DFT results

Task: estimate the revPBE0 result for InAl3P2Sb2 in No. 5.
Answer: computed Eg (direct) 2.583 eV